First-principles data

[r2SCAN] Ba2InO3Br (space group P4/nmm), neutral O vacancy (next to 1 In), 28-atom cell: calculated widest DOS gap near the Fermi level EF = 0.642 eV, calculated gap between the highest occupied and lowest unoccupied levels = 0.642 eV
[HSE06] Cd7S2Te5 (space group R3m), neutral Te vacancy (V_Te) (site 4 of 5), periodic cell with 42 atoms: calculated widest DOS gap near the Fermi level EF = 0.921 eV, calculated gap between the highest occupied and lowest unoccupied levels = 0.921 eV